| compound | system | theory | remark | result |
|---|---|---|---|---|
| atomic N on the Si-terminated C49-TiSi2(021) surface | axes a < c < b, the most weakly bound atom of an adsorbed layer of 4.9 N atoms/nm² (4 per cell), with the others left on the surface, most stable site | rev-vdW-DF2 | the real surface would probably be partly covered by its own adatoms | N height above the topmost atoms of the clean surface 0.17 Å; closest nitrogen–silicon contact distance 1.73 Å; closest nitrogen–titanium contact distance 2.26 Å; nearest-neighbor N–N distance between this atom and the rest of the layer 2.72 Å; Bader effective charge of N -2.03 e |
| chemisorbed N on ferromagnetic Co(0001) | least strongly bound atom of the N adlayer (4.2 nm⁻², 2 per cell), lowest-energy site, other adatoms remaining on the surface | rev-vdW-DF2 | - | N height above the topmost atoms of the clean surface 1.03 Å; closest nitrogen–cobalt contact distance 1.76 Å; nearest-neighbor N–N distance between this atom and the rest of the layer 4.28 Å; Bader effective charge of N -0.78 e; change in the slab's total magnetization -4.1 Bohr magnetons |